Calculations on the (01-12) surface of PtTa11N12 (space group R32) with r2SCAN meta-GGA yield a work function of 4.4 eV. Calculations on a rhombohedral Gd2SBr2(0001) slab (space group R-3m, rhombohedral) with r2SCAN+rVV10 yield a work function of 4.0 eV. With r2SCAN+rVV10, we obtain for a monoclinic Sc5O7(10-1) slab (space group C2/m, monoclinic) a work function of 2.3 eV. With DFT (PBEsol), we obtain for a tetragonal Sr5Tl3(102) slab (space group I4/mcm, tetragonal) a work function of 2.9 eV. With r2SCAN meta-GGA, we obtain for a tetragonal MgAu5Ga(111) slab (space group P4/mmm, tetragonal) a work function of 4.7 eV. With r2SCAN meta-GGA, we obtain for a rhombohedral BaGdO2(10-11) slab (space group R-3m, rhombohedral) a work function of 2.6 eV. Calculations on a tetragonal Pr2HgSi2(210) slab (space group P4/mbm, tetragonal) with r2SCAN meta-GGA yield a work function of 3.8 eV. Calculations on the (114) surface of TaNb2B4 (space group Immm) with r2SCAN meta-GGA yield a work function of 3.8 eV. With RPBE, we obtain for a monoclinic Pd5Ge(110) slab (space group C2/m, monoclinic) a work function of 4.8 eV. With r2SCAN meta-GGA, we obtain for a monoclinic CoSn2(10-1) slab (space group C2/m, monoclinic) a work function of 4.3 eV. Calculations on a rhombohedral Dy3Se2(01-15) slab (space group R-3m, rhombohedral) with r2SCAN+rVV10 yield a work function of 3.1 eV. With r2SCAN meta-GGA, we obtain for a hcp Ag(0001) slab (space group P63/mmc, hexagonal) a work function of 4.4 eV. Experimentally, Ag (Fm-3m) has a work function of 4.74 eV. Calculations on a tetragonal Fe4CoSiB2(310) slab (space group I4/mcm, tetragonal) with r2SCAN meta-GGA yield a work function of 4.6 eV. Calculations on the (201) surface of BiPdTe (space group P213) with r2SCAN meta-GGA yield a work function of 4.6 eV. Calculations on a rhombohedral AgGaAl2(10-17) slab (space group R-3m, rhombohedral) with r2SCAN meta-GGA yield a work function of 4.3 eV. With r2SCAN meta-GGA, we obtain for an orthorhombic Ca3Pd2Ga9(012) slab (space group Immm, orthorhombic) a work function of 3.6 eV. Calculations on a hexagonal SrIn2As2(10-10) slab (space group P63/mmc, hexagonal) with r2SCAN meta-GGA yield a work function of 3.4 eV. Calculations on a tetragonal Sc2RuGa8(112) slab (space group P4/mmm, tetragonal) with r2SCAN meta-GGA yield a work function of 4.1 eV. Calculations on an orthorhombic SrMg5Al2(103) slab (space group Immm, orthorhombic) with r2SCAN meta-GGA yield a work function of 3.8 eV. With r2SCAN meta-GGA, we obtain for a hexagonal HfRh3Ge2(10-12) slab (space group P63/mmc, hexagonal) a work function of 4.3 eV. Calculations on an orthorhombic Sr3Zn4Ge4(015) slab (space group Immm, orthorhombic) with r2SCAN+rVV10 yield a work function of 3.3 eV. Calculations on the (011) surface of HfIrCu (space group Cmcm) with r2SCAN meta-GGA yield a work function of 4.0 eV. Calculations on a ZrSi2-type HfGe2(131) slab with r2SCAN+rVV10 yield a work function of 4.5 eV. With r2SCAN+rVV10, we obtain for a tetragonal Ce5Sn3(112) slab (space group I4/mcm, tetragonal) a work function of 3.3 eV.